## trigonal BaSr4Ca (P-3m1, trigonal)
DFT (r2SCAN) results
spin polarisation of the current, negative for the minority spin: 0.00 %
lowest plasma frequency of any direction: 2.01 eV
highest plasma frequency of any direction: 2.25 eV
resistivity times mean free path: 35.5 10⁻¹⁶ Ω m²
resistivity times mean free path, along the best axis: 28.0 10⁻¹⁶ Ω m²
resistivity times mean free path, along the worst axis: 40.9 10⁻¹⁶ Ω m²

## HoTaC2 (R-3m)
anisotropic Eliashberg theory in r2SCAN results
superconducting temperature by anisotropic Eliashberg theory in r2SCAN: 0.2 K

## cubic Y3BiMgSe3 (Pm-3m, cubic)
r2SCAN+rVV10 results
width of the hyperbolic range of photon energy: 0.00 eV
chroma C*: 22
lightness L*: 41
redness a*: 10
yellowness b*: -19
least plasma energy over polarisations: 4.32 eV

## monoclinic NaTiO(AsO4) (P21/c, monoclinic)
HSE06+D3 results
formation energy: -2.24 eV per atom

## tetragonal lead selenite (P41, tetragonal)
DFT (r2SCAN) results
formation energy: -1.10 eV per atom
experimental value: PbSeO3 (monoclinic, P21/m): formation enthalpy -537.6 kJ/mol (298 K)

## orthorhombic MgTeSe (Pmn21, orthorhombic)
optB86b-vdW results
formation energy: -0.69 eV per atom

## La3CuO6 (P2/m)
r2SCAN+U results
formation energy: -3.03 eV per atom

## orthorhombic Be2Ge3O8 (Pmn21, orthorhombic)
DFT (r2SCAN) results
volume: 8.8 Å³ per atom

## trigonal KCu3S2 (P-3m1, trigonal)
r2SCAN+rVV10 results
shear modulus: 14 GPa
Young's modulus: 35 GPa

## hexagonal ordered Ba0.5Ca0.5Hg2 (P6/mmm, hexagonal)
DFT (r2SCAN) results
density: 9.40 g/cm³
energy above competing phases: -6 meV/atom
cohesive energy: 1.56 eV/atom
states at Fermi level: 0.71 per eV per atom

## monoclinic Cd2TeO5 (C2/c, monoclinic)
DFT (r2SCAN) results
volume: 12.9 Å³ per atom

## tetragonal TlCu2Se2 (I4/mmm, tetragonal), (105)-oriented surface
DFT (r2SCAN) results
surface energy: 0.28 J/m²

## fergusonite terbium niobate, (010)-oriented surface
DFT (r2SCAN) results
surface energy: 0.83 J/m²

## monoclinic La2CrO6 (C2/c, monoclinic)
r2SCAN+U results
density: 5.51 g/cm³
energy above competing phases: -81 meV/atom

## triclinic NH4Na2Tl3Be2InAlF14 (P1, triclinic)
r2SCAN+rVV10 results
density: 5.09 g/cm³
energy above competing phases: 32 meV/atom
cohesive energy: 4.30 eV/atom

## monoclinic YScTe2Se2 (P21, monoclinic)
DFT (r2SCAN) results
formation energy: -1.51 eV per atom

## rhombohedral BeAlAsTe (R3m, rhombohedral)
DD-r2SCANH with spin-orbit coupling results
excess of the least direct gap over the band gap by DD-r2SCANH: 0.50 eV

## monoclinic iron(III) tantalate (P21/c, monoclinic)
r2SCAN+U results
density: 7.45 g/cm³
energy above competing phases: 27 meV/atom

## Sc3MgO (Pm-3m)
DFT (r2SCAN) results
net magnetic moment: 0.00 μB per atom

## orthorhombic Mg2Rh2B (Cmmm, orthorhombic)
DFT (r2SCAN) results
net magnetic moment: 0.00 μB per atom

## InGeTe (R-3m)
r2SCAN+rVV10 results
net magnetic moment: 0.00 μB per atom

## cubic LiTiIrSi (F-43m, cubic)
DFT (r2SCAN) results
formation energy: -0.92 eV per atom

## orthorhombic ordered Bi2Se1.5S1.5 (Pmc21, orthorhombic)
hybrid DFT (HSE06) results
calculated band gap: 1.68 eV

## rhombohedral CdZnSeS (R3m, rhombohedral), wavelength: 405, thickness: 500, diameter: 20, bias: 1.2, gap: HSE06, bands: semilocal
a photodiode's simulation (drift-diffusion, with HSE06's gap and AMSET on r2SCAN's bands) results
quantum efficiency at 405 nm: 98 %
saturation current density: 7027.2 A/cm²

## tetragonal SrLa2Se4 (I-42d, tetragonal), gap: G0W0, wavelength: 248, period: 100, width: 30, height: 150
r2SCAN with the gap of G0W0@r2SCAN, with independent particles results
film's refractive index n at 248 nm: 3.19
film's extinction coefficient k at 248 nm: 1.62

## GeSiB31As31 (R3m)
hybrid DFT (HSE06) results
formation energy: -0.08 eV per atom

## tetragonal Zn2AsCl (I-42d, tetragonal)
r2SCAN+rVV10 results
formation energy: -0.61 eV per atom

## NaAgBeAl2O5 (R3m), temperature: 300
Boltzmann equation in PET-MAD, on a structure that the potential relaxed and DFT didn't results
share of the lattice thermal conductivity that is tunnelling between modes at 300 K by the Boltzmann equation in a learned potential: 0.89 %
share of the heat-carrying phonons' scattering that is by four-phonon collisions at 300 K by the Boltzmann equation in a learned potential: 5.2 %
free path beyond which half of the heat is carried at 300 K by the Boltzmann equation in a learned potential: 23.5 nm
lattice thermal conductivity along a at 300 K by the Boltzmann equation in a learned potential: 40.99 W/(m K)
lattice thermal conductivity along b at 300 K by the Boltzmann equation in a learned potential: 40.99 W/(m K)
lattice thermal conductivity along c at 300 K by the Boltzmann equation in a learned potential: 8.76 W/(m K)

## Hf4N5 (I4/m), spin-orbit: if heavy
the bands' velocities (r2SCAN, with PBEsol's spin-orbit correction) results
plasma energy in r2SCAN, with any correction for spin-orbit coupling: 3.71 eV

## hexagonal V3C2P (P63/mmc, hexagonal)
DFT (r2SCAN) results
net magnetic moment: 0.00 μB per atom

## tetragonal Ba2PrAsS2 (I4/mmm, tetragonal)
an independent-particle absorption spectrum (r2SCAN+rVV10, shifted to HSE06's gap) results
remark: 4f levels left out
calculated height of the onset of absorption above the band gap: 0.06 eV
birefringence at 589 nm: 0.175
refractive index at 589 nm: 2.75

## rhombohedral BTO
DFT (r2SCAN) results
shear modulus: 52 GPa
Young's modulus: 137 GPa
experimental value: BaTiO3 (P4mm): shear modulus 38 GPa (ceramic, 298 K, about 99% dense, ultrasonic), Young's modulus 110 GPa (ceramic, poled)